First-principles data

* V₃As₂Se₃ (P-62m), strained +1.5% in shear between [0001] and [1-100]: PBEsol (remark: not the ground state) magnetic moment 0.38 Bohr magnetons per atom
* ErGd₂Ni₁₁B₄ (P6/mmm): PBE+U formation energy -0.45 eV atom⁻¹
* chalcopyrite zinc germanium diarsenide, -1% (110) biaxial strain: PBEsol strain energy 2.125 meV atom⁻¹, mean in-plane normal stress in the tension-positive convention -1.476 GPa
* Heusler FeCo₂Ge: PW91 calculated band-gap energy 0.00 eV